Simulation summary

Sn2Pt3Pd5Zr8Ge2Si4 [Cm]
functional: DFT-PBEsol
directional harmonic mean hole mass ⟨1/m_h*⟩⁻¹: 0.545 m₀
energy relative to the composition-weighted average of Zr4Pt4SnGeSi2 and Zr4Pd4SnGeSi2 in their Pm forms: -1.140 meV per atom

Au2BrI [P42cm]
functional: DFT-r2SCAN
directional harmonic mean hole mass ⟨1/m_h*⟩⁻¹: 0.585 m₀

Zn2Mg2SiGeO8 [Cm]
functional: LAK
remark: doubtful
directional harmonic mean hole mass ⟨1/m_h*⟩⁻¹: 3.380 m₀

Sr3STeSe [P2/m]
functional: mTASK
directional harmonic mean hole mass ⟨1/m_h*⟩⁻¹: 0.579 m₀